First-principles data

r2SCAN gives Ga4Mn [No. 229] a mean on site force constant (Mn) of 266 N/m and a mean on site force constant (Ga) of 109 N/m.

r²SCAN+rVV10 gives ErSeI [Pmmn] a mean on site force constant (Er) of 125 N/m, a mean on site force constant (Se) of 108 N/m and a mean on site force constant (I) of 59 N/m.

r²SCAN+rVV10 predicts that Bi2MgCa2 [No. 36] has a mean on site force constant (Ca) of 55 N/m, a mean on site force constant (Mg) of 71 N/m and a mean on site force constant (Bi) of 80 N/m.

r²SCAN+U+rVV10 predicts that Mn5O9F [No. 1] has a mean on site force constant (Mn) of 431 N/m, a mean on site force constant (O) of 243 N/m and a mean on site force constant (F) of 135 N/m.

r2SCAN predicts that CuZnF6 [R-3] has a mean on site force constant (Cu) of 477 N/m, a mean on site force constant (Zn) of 210 N/m and a mean on site force constant (F) of 111 N/m.

r2SCAN predicts that NaAuS2O8 [No. 14] has a mean on site force constant (Na) of 35 N/m, a mean on site force constant (Au) of 466 N/m, a mean on site force constant (S) of 1190 N/m and a mean on site force constant (O) of 372 N/m.

r²SCAN+rVV10 gives CdMgSe2 [No. 26] a mean on site force constant (Mg) of 98 N/m, a mean on site force constant (Cd) of 90 N/m and a mean on site force constant (Se) of 115 N/m.

r2SCAN gives SrSbO2Cl [Cmcm] a mean on site force constant (Sr) of 95 N/m, a mean on site force constant (Sb) of 312 N/m, a mean on site force constant (O) of 179 N/m and a mean on site force constant (Cl) of 39 N/m.